First-principles data

gas-phase dissociative ionization e⁻ + Fe(CO)4(SMe2) → Fe(CO)4⁺ + Me2S + 2 e⁻ | B2GP-PLYP-D3(BJ)//ωB97X-D3(BJ) (remark: not checked against measurements; the double hybrid and the other functionals disagree; a ground state's spin is unsure) | thermochemical threshold energy at 0 K 10.39 eV
amorphous InGaZnO_x (In/Ga/Zn molar ratio 3/2/1), In atom (bonded to 5 O; 3.72 Å from the defect) at an O vacancy holding two H (charge 0; as two H on metals; the missing O was bonded to 2 In, 1 Ga and 1 Zn; nearest metals Zn at 1.9 Å, Ga at 2.1 Å, In at 2.5 Å, In at 3.1 Å and In at 3.6 Å) | HSE06 on r2SCAN geometries (remark: such values missed their lab check, which had only other elements; a learned potential made the glass; the sign means little, as η is near 1) | quadrupole coupling C_Q of ¹¹⁵In 259 MHz
InGaZnO4 (indium gallium zinc oxide) (space group P2/m), Hg substituting for Ga (HgGa), no cation disorder, net spin moment per supercell 0 μB in charge state +1 and 1 μB in charge state 0 | DD-r2SCAN (remark: a lower electronic state was found; such values missed their lab check) | vertical emission energy if radiative (electron capture at charge +1) 2.42 eV | vertical photoionization energy (electron release from charge 0) 4.04 eV | vertical photoionization energy (hole release from charge +1) 1.66 eV
reaction Rh(cod)(Cp)* → Rh(cod)* + (Cp)* on Rh(111) precovered with 5.1 H per nm², 1.57 nm² cell, cod: 1,5-cyclooctadiene | harmonic transition-state theory on RPBE//rev-vdW-DF2 (remark: the path may rise further; only an estimate, as no saddle converged; may be too fast, as any rise to the separated fragments isn't counted; the reactant is unbound in this method, so this means little) | log10 of the forward rate constant in s⁻¹ (200 °C) 3.2 | log10 of the forward rate constant in s⁻¹ (300 °C) 4.8 | log10 of the forward rate constant in s⁻¹ (400 °C) 6.0
SiH3/TaSi2(10-12) adlayer system with Si termination, surface cell area 1.53 nm² | rev-vdW-DF2 (remark: not checked against measurements; the surface itself rearranges; at best metastable in rev-vdW-DF2) | mean formation energy per adsorbate (9.2 per nm², against SiH4(g) and H2(g)) -0.19 eV
α-cristobalite SiO2(101) with 4.9 single silanols per nm², band of the antisymmetric C-H stretch of CH3 bonded to N (the highest in wavenumber of 3 such; one mode per cell) at the reacting site after the step O-H* + Mo(NtBu)2(NMe2)2 → O-Mo(NtBu)2(NMe2)* + HNMe2, 1.6 nm² cell | DFT (PBEsol) (remark: not checked against measurements; the product may have lower forms; rough, from few k-points) | infrared intensity (per cell, summed over both in-plane directions) 4.6 km/mol
one iron atom on an unsupported, defect-free monolayer of 1T-ZrS2 | HSE06+rVV10 on r2SCAN+rVV10 geometries (remark: not checked against measurements) | barrier to pass through the sheet from where it lands 2.73 eV
reaction of adsorbed TiF4 with adsorbed AlCl2 to give adsorbed AlCl2F and adsorbed TiF3 on Al-terminated γ-TiAl(110) | harmonic transition-state theory on RPBE//rev-vdW-DF2 | log10 of the forward rate constant in s⁻¹ (200 °C, per site at unit coverages) 6.5 | log10 of the forward rate constant in s⁻¹ (300 °C, per site at unit coverages) 7.6 | log10 of the forward rate constant in s⁻¹ (400 °C, per site at unit coverages) 8.4